Calculated properties

Q: What does DFT (PBEsol) give for Rh4Ni(1 1 0) surface [I4/m] (12.5 Å film)?
A: The DOS within ~0.2 eV of EF is 1.645 states/eV per atom.

Task: estimate the DFT (r2SCAN) result for Heusler HfNi2Al [Fm-3m].
Answer: DOS within ~0.2 eV of EF 0.672 states/eV per atom and Fermi-surface average of vF 3.967 10⁵ m/s

Q: What does DFT (r2SCAN) give for Au5Zn2(0 0 1) surface [C2/c] (3.7 Å film)?
A: The DOS within ~0.2 eV of EF is 0.285 states/eV per atom.

Task: estimate the DFT (r2SCAN) result for MoPd3(10-10) surface [R-3m] (7.9 Å film).
Answer: DOS within ~0.2 eV of EF 0.990 states/eV per atom

Task: estimate the hybrid DFT (HSE06) result for CaFePN(1 0 0) surface [P4/nmm] (5.4 Å film).
Answer: DOS within ~0.2 eV of EF 0.130 states/eV per atom, spin polarisation in the vicinity of the Fermi level 86.51 % and largest local magnetic moment (spin contribution) 2.491 μB

Task: estimate the DFT (PBEsol) result for ZrCuGa(1 1 0) surface [F-43m] (8.4 Å film).
Answer: DOS within ~0.2 eV of EF 0.648 states/eV per atom

Task: estimate the hybrid DFT (HSE06) result for the (100) surface of ThRh2B2C [I4/mmm] (5.8 Å film).
Answer: DOS within ~0.2 eV of EF 0.341 states/eV per atom

Q: What does rev-vdW-DF2 give for a (10-10) film of Mg3Y2Au4 (about 8 Å thick (on the ordered crystal's own axes))?
A: The DOS within ~0.2 eV of EF is 0.522 states/eV per atom.